DFT results

We ran r2SCAN on the 197Au Mössbauer spectrum of Sr2Cu3AuAl4 in P-4m2 and found that its quadrupole splitting (QS) at the Au site is 0.24 mm/s, its principal component of the electric field gradient at the gold site is 2.25 ×10²¹ V/m² and its asymmetry parameter of the electric field gradient at Au is 0.00.
When 197Au Mössbauer spectroscopy of TaNbAuZn in Cmm2 is calculated with r2SCAN, the quadrupole splitting (QS) at the Au site is 0.68 mm/s, the principal component of the electric field gradient at the gold site is 5.95 ×10²¹ V/m² and the asymmetry parameter of the electric field gradient at Au is 0.72.
We ran r2SCAN on 197Au Mössbauer spectroscopy of Y2Pt3AuSi4 in P-4m2 and found that its quadrupole splitting (QS) at the Au site is -0.92 mm/s, its principal component of the electric field gradient at the gold site is -8.71 ×10²¹ V/m² and its asymmetry parameter of the electric field gradient at Au is 0.00.
We ran r2SCAN on 193Ir Mössbauer spectroscopy of Mn2IrGa in P4/mmm and found that its quadrupole splitting (QS) at the Ir site is -3.72 mm/s, its principal component of the electric field gradient at the iridium site is -24.1 ×10²¹ V/m² and its asymmetry parameter of the electric field gradient at Ir is 0.00.
When 197Au Mössbauer spectroscopy of Ba6AuGa2N in P21/c is calculated with r2SCAN, the quadrupole splitting (QS) at the Au site is 0.51 mm/s, the principal component of the electric field gradient at the gold site is 4.63 ×10²¹ V/m² and the asymmetry parameter of the electric field gradient at Au is 0.53.
When 193Ir Mössbauer spectroscopy of Y3IrAgAuIn3 in P-6 is calculated with r2SCAN, the quadrupole splitting (QS) at the Ir site is 6.70 mm/s, the principal component of the electric field gradient at the iridium site is 43.5 ×10²¹ V/m² and the asymmetry parameter of the electric field gradient at Ir is 0.00.
We ran r2SCAN on the 197Au Mössbauer spectrum of Ca6IrAu in P-31c and found that its quadrupole splitting (QS) at the Au site is 0.36 mm/s, its principal component of the electric field gradient at the gold site is 3.38 ×10²¹ V/m² and its asymmetry parameter of the electric field gradient at Au is 0.00.
When 193Ir Mössbauer spectroscopy of KIr(HF2)F4 in P1 is calculated with r2SCAN, the quadrupole splitting (QS) at the Ir site is -2.49 mm/s, the principal component of the electric field gradient at the iridium site is -15.7 ×10²¹ V/m² and the asymmetry parameter of the electric field gradient at Ir is 0.40.